{"compound": "rock-salt CaSe", "space_group": "Fm-3m", "method": "PBEsol+D3", "V/N [Å3/atom]": 25.1}